Calculated properties

amorphous InGaZnO4 quenched at 270 K/ps, Ga atom (neighbours O at 1.78, 1.80 and 1.80 Å; nearest metal Ga at 3.17 Å; 2.43 Å from the defect) at an O vacancy (charge +2; the missing O was bonded to 1 In, 1 Ga and 2 Zn; nearest metals In at 2.2 Å, Ga at 2.4 Å, Zn at 2.4 Å, Zn at 2.5 Å and In at 3.6 Å) | HSE06 on r²SCAN geometries (remark: such values missed their lab check; a learned potential made the glass) | quadrupole interaction constant C_Q of the ⁷¹Ga nucleus 62.7 MHz | EFG tensor asymmetry 0.21